DFT results

Bi1 Ge2 Sb3 Se8 (C222) by HSE (remark: doubtful: the step to a band edge, which was taken from another method's bands, may not hold here) → computed band gap 0.00 eV
Au1 In3 Pd4 (P-6m2), on the lattice of AuAg4In3 by r²SCAN (remark: doubtful) → density of states within about 0.2 eV of the Fermi level 0.631 states/eV per atom
Ge3 N8 Si3 (P-6), -1.5% biaxial strain in the (0001) plane by PET-OMat-S+D3(BJ) (machine-learned potential) → volume 11.1 Å³ per atom
Ge1 Si5 (Pmma), at 4.5 GPa by GW (G₀W₀@PBE) → computed band gap 0.96 eV
Mo1 W1 (Cmme), -0.75% biaxial strain in the (001) plane by SevenNet-0 (machine-learned potential) → volume 16.1 Å³ per atom
In6 N5 P1 (P3m1), -0.8% biaxial strain in the (0001) plane by r²SCAN → density of states within about 0.4 eV of the Fermi level 0.058 states/eV per atom, energy relative to the unstrained cell 1.665 meV/atom, mean in-plane stress, positive in tension -1.810 GPa
Hf2 N3 Nb1 (P-3m1) by GGA-PBE (remark: doubtful: it includes the strain energy of another functional's geometry) → energy of formation -1.56 eV per atom
As2 Ti1 Zr1 (P3m1), P3m1 order with 23% unlike pairs by GGA-PBE (remark: doubtful: it includes the strain energy of another functional's geometry) → energy relative to the P-6m2 order with 27% unlike pairs 1.794 meV/atom